Calculated properties

DFT-r2SCAN run on RuCo2GeSi2 (P4mm, tetragonal) (remark: doubtful) finished: lowest zone-center optical phonon frequency (negative if imaginary) = 106.4 1/cm
PET-OMat-S+D3(BJ) (machine-learned potential) run on orthorhombic CdP2, tungsten atom occupying a cadmium lattice site, substitution level 1/8 finished: energy of substitution = 2.17 eV
DFT-r2SCAN run on Co2FeAl (Fm-3m, cubic), indium atom occupying an iron lattice site, substitution level 1/8 finished: energy of substitution = 1.91 eV
HSE12 run on Mn4Co5Ni (P4/mmm, tetragonal) finished: DOS near E_F (about ±0.4 eV) = 0.420 states/eV per atom, spin polarisation near the Fermi level = -45.96 %, highest spin moment of any atom = 4.110 Bohr magnetons
DFT-HSE06 run on TaOsSb (F-43m, cubic), (110) surface plane, 6.5 Å thick film finished: E_vac − E_F = 4.29 eV
DFT-HSE06 run on R-Nb2O5 (C2/m, monoclinic), (010) surface plane, 5.7 Å thick film finished: theoretical band gap E_g = 4.08 eV [experiment: bulk Nb2O5 (phase not stated): band gap 3.4 eV (approximate)]
DFT-r2SCAN run on LaPt (Fm-3m, cubic), (110) surface plane, 4.2 Å thick film finished: γ_surf = 0.99 J m⁻²
HISS run on CrTi2ZrN4 (R3m, rhombohedral), (11-20) surface plane, 6.1 Å thick film finished: theoretical band gap E_g = 0.00 eV
DFT-r2SCAN run on beta′-Mg9Si5, calcium atom occupying a magnesium lattice site (4-fold site), substitution level 1/18 finished: mean distance between the dopant and its 4 nearest neighbours = 2.890 Å, per-atom volume change ΔV/V_0 = 2.954 %
r²SCAN-L run on Na4AgI5 (R-3m, rhombohedral), (11-20) surface plane, 8.9 Å thick film finished: theoretical band gap E_g = 3.10 eV
DFT-r2SCAN run on BaNi2Si (P6_3/mmc, hexagonal), (11-20) surface plane, 10.0 Å thick film finished: E_vac − E_F = 2.70 eV
DFT-PBEsol run on Al5PSb4 (I-4, tetragonal) finished: compression modulus = 59 GPa
PBEsol+D3 run on Cu2SiSeTe2 (Cmc2_1, orthorhombic) (remark: doubtful: the gap is so narrow that the bands may be inverted) finished: conduction-band effective mass = 0.38 m0
DD-RSH-CAM run on Ga2AlAsSb2 (P2), Sn substituting for Sb (site 3 of 3), 1 in 8 (remark: doubtful) finished: theoretical max. energy gap near E_F = 0.277 eV, total magnetization of the cell = 0.500 Bohr magnetons, highest spin moment of any atom = 0.077 Bohr magnetons
DFT-HSE06 run on Li2MgGeTe4 (I-4) finished: theoretical max. energy gap near E_F = 1.922 eV, theoretical E_gap (HOMO-LUMO) = 1.922 eV
DFT-PBEsol run on Ba2SrSn2Sb4 (C2/m, monoclinic) finished: average volume per atom = 33.7 Å³/atom
r²SCAN+D3(BJ) run on La2PtAs2 (P6_3/mmc, hexagonal), phosphorus atom occupying an arsenic lattice site (6-fold site), substitution level 1/12 finished: energy of substitution = 0.06 eV
DFT-r2SCAN run on Ca2RhIn8 (P4/mmm, tetragonal), neutral indium vacancy defect (site 3 of 3), 33-atom supercell finished: DOS near E_F (about ±0.4 eV) = 0.398 states/eV per atom
DFT-PBEsol run on V3Pd6Cu2Ag (Cmmm, orthorhombic) finished: average volume per atom = 13.8 Å³/atom
DFT-HSE06 run on RuZn2Si, (10-10)-cut slab, around 10 Å in thickness, indices relative to the ordered structure's axes, outermost Ru exchanged for Fe finished: DOS near E_F (about ±0.2 eV) = 0.236 states/eV per atom, spin polarisation near the Fermi level = -10.04 %, highest spin moment of any atom = 2.700 Bohr magnetons
rev-vdW-DF2 run on Sb2Sc2Se3Te3 (Cm) finished: average volume per atom = 27.9 Å³/atom
DFT-HSE06 run on Ga2Si2O7 (C2/m, monoclinic) (remark: doubtful) finished: hole eff. mass (directional harmonic avg.) = 1.510 m0
r²SCAN+D3(BJ) run on antifluorite Mg2Ge (Fm-3m), Br substituting for Ge, 1 in 16 finished: energy of substitution = 1.72 eV
DFT (LDA) run on Ta5Mo4 (I4/mmm, tetragonal), (110) surface plane, 6.8 Å thick film (remark: doubtful: it includes the strain energy of another functional's geometry) finished: γ_surf = 3.23 J m⁻²
rVV10 run on Ti2CoNi3Al10 (Amm2, orthorhombic) finished: DOS near E_F (about ±0.4 eV) = 0.374 states/eV per atom
DFT (LDA) run on MgNi2Si2 (I4/mmm, tetragonal), (100) surface plane, 11.4 Å thick film finished: DOS near E_F (about ±0.2 eV) = 0.463 states/eV per atom
DFT-HSE06 run on SrZnC2N4 (P2_1/m, monoclinic) finished: theoretical max. energy gap near E_F = 4.350 eV, theoretical E_gap (HOMO-LUMO) = 4.350 eV
TM run on SrAl, (10-10)-cut slab, about 12 Å thick, with indium in place of the outermost aluminum finished: E_vac − E_F = 2.92 eV
rev-vdW-DF2 run on NbMo3S2Se6 (Cm) finished: DOS near E_F (about ±0.4 eV) = 0.325 states/eV per atom
PET-OMat-S (machine-learned potential) run on BiAsS3 (Pnma, orthorhombic) finished: formation energy = -0.21 eV atom⁻¹
DFT-HSE06 run on CuCo2Te4 (I4_1/amd, tetragonal), phosphorus atom occupying a tellurium lattice site, substitution level 1/16 finished: DOS near E_F (about ±0.4 eV) = 0.254 states/eV per atom
DFT (LDA) run on Sc3CoIn (P63/mmc), Fe substituting for Co, 1 in 6 (remark: doubtful: it includes the strain energy of another functional's geometry) finished: energy of substitution = 0.54 eV